First-principles data

Compound & Symmetry & Case & Functional & (0/-) CTL above the VBM [eV] & (0/-) CTL below the CBM [eV] & (-/2-) CTL above the VBM [eV] & (-/2-) CTL below the CBM [eV] \\
\hline
Ge$_{3}$SeS$_{2}$ & P2$_{1}$/m & germanium vacancy, crystallographic site 2e, x/a = 0.26, y/b = 0.25, z/c = 0.49 & r2SCAN+rVV10 with HSE06 band edges & 0.02 & 0.88 & 0.07 & 0.83 \\